{"formula": "Co4CuAl5", "sg": "P4/mmm", "case": "(110) surface, 8.0 Å film", "xc": "HSE06", "remark": "doubtful: it includes the strain energy of another functional's geometry", "surface energy [J/m2]": 2.22}